DFT results

Q: What does r²SCAN+rVV10 give for Rb₂SnBr₄ (Cmmm, no. 65)?
A: The cell volume per atom is 43.3 Å3/atom.

Q: What does r²SCAN+rVV10 give for the (110) surface plane of ordered Ga₀.₅Al₀.₅N (Pmc2₁, no. 26)?
A: The surface formation energy is 2.34 J m⁻².

Task: estimate the r²SCAN+U result for double perovskite Sr₂CoUO₆.
Answer: incompressibility 127 GPa

Q: What does r²SCAN give for ZnHfN2 (P3m1)?
A: The density is 9.37 g/cc, the formation energy ΔEcp relative to the most competing phases is -69 meV/atom and the cohesive energy (E_coh) is 5.53 eV per atom.

Task: estimate the r²SCAN result for RbNaTiGeO5 (Cmme).
Answer: formation energy per atom -2.32 eV per atom

Task: estimate the r²SCAN+rVV10 result for NaMg2GaTe4 (I-4).
Answer: G-modulus 10 GPa and E-modulus 27 GPa

Task: estimate the HSE06+D3 result for N₂H₈ThW₆S₂₀Br₁₄ (P-1, no. 2).
Answer: cell volume per atom 22.7 Å3/atom

Task: estimate the HSE result for NbGa₂Al (I-4m2, no. 119).
Answer: calculated energy gap 0.00 eV